Calculated properties

Q: What does Boltzmann equation in PET-MAD, on a structure that the potential relaxed and DFT didn't give for AgGaS₂ (silver gallium sulfide) (I4̄2d) (temperature: 300)?
A: The average lattice thermal conductivity at 300 K from the Boltzmann transport equation with a machine-learned potential is 0.91 W/mK, the BTE-calculated κ_latt in the direction of easiest heat flow at 300 K (ML interatomic potential) is 0.96 W/mK, the smallest principal value of the MLIP-based BTE lattice thermal conductivity tensor at 300 K is 0.82 W/mK, the ratio of largest to smallest principal lattice thermal conductivity at 300 K from the phonon Boltzmann equation with a machine-learnt potential is 1.17, the MLIP-BTE average κ_lat at 300 K with no isotope scattering is 0.92 W/mK and the mean relative phonon linewidth at 300 K (BTE, machine-learning potential) is 4.06 %.
Experiment gives AgGaS2 (I-42d) a thermal conductivity of 1.4 W/(m K) (chalcopyrite).

Task: estimate the Boltzmann equation in PET-MAD, on a structure that the potential relaxed and DFT didn't result for Y2GaSe (Cmcm) (temperature: 300, grain: 20) (remark: without scattering by electrons; metallic, and in good metals electrons carry most of the heat; the lattice part leaves out scattering by electrons, so may be too high).
Answer: average lattice thermal conductivity at 300 K from the Boltzmann transport equation with a machine-learned potential 8.70 W/mK, BTE-calculated κ_latt in the direction of easiest heat flow at 300 K (ML interatomic potential) 10.96 W/mK, smallest principal value of the MLIP-based BTE lattice thermal conductivity tensor at 300 K 4.21 W/mK, ratio of largest to smallest principal lattice thermal conductivity at 300 K from the phonon Boltzmann equation with a machine-learnt potential 2.60, MLIP-BTE average κ_lat at 300 K with no isotope scattering 8.91 W/mK and lattice thermal conductivity along the a axis at 300 K from the Boltzmann transport equation with a machine learning interatomic potential 10.91 W/mK

Task: estimate the Boltzmann equation in PET-OMAD, on a structure that the potential relaxed and DFT didn't result for Bi₁₀Te₃ (R3̄m) (temperature: 300) (remark: without scattering by electrons; metallic, and in good metals electrons carry most of the heat; the lattice part leaves out scattering by electrons, so may be too high).
Answer: average lattice thermal conductivity at 300 K from the Boltzmann transport equation with a machine-learned potential 1.47 W/mK, BTE-calculated κ_latt in the direction of easiest heat flow at 300 K (ML interatomic potential) 1.54 W/mK, smallest principal value of the MLIP-based BTE lattice thermal conductivity tensor at 300 K 1.32 W/mK, ratio of largest to smallest principal lattice thermal conductivity at 300 K from the phonon Boltzmann equation with a machine-learnt potential 1.17, MLIP-BTE average κ_lat at 300 K with no isotope scattering 1.47 W/mK and lattice thermal conductivity along the a axis at 300 K from the Boltzmann transport equation with a machine learning interatomic potential 1.54 W/mK

Q: What does Boltzmann equation in PET-MAD, on a structure that the potential relaxed and DFT didn't give for SrZrN2 (R-3m) (temperature: 300)?
A: The average lattice thermal conductivity at 300 K from the Boltzmann transport equation with a machine-learned potential is 6.56 W/mK, the BTE-calculated κ_latt in the direction of easiest heat flow at 300 K (ML interatomic potential) is 6.81 W/mK, the smallest principal value of the MLIP-based BTE lattice thermal conductivity tensor at 300 K is 6.07 W/mK, the ratio of largest to smallest principal lattice thermal conductivity at 300 K from the phonon Boltzmann equation with a machine-learnt potential is 1.12, the MLIP-BTE average κ_lat at 300 K with no isotope scattering is 6.62 W/mK and the mean relative phonon linewidth at 300 K (BTE, machine-learning potential) is 4.49 %.